Compound	Symmetry	System	Functional	Seebeck coefficient at 300 K (doping 1e+18 per cm³) [μV/K]	Seebeck coefficient at 300 K (doping 1e+19 per cm³) [μV/K]	Seebeck coefficient at 300 K (doping 1e+20 per cm³) [μV/K]	Seebeck coefficient at 300 K (doping 1e+21 per cm³) [μV/K]
Zn2MgF6	No. 136	p-type conduction	HSE06 + spin-orbit coupling	771	573	374	176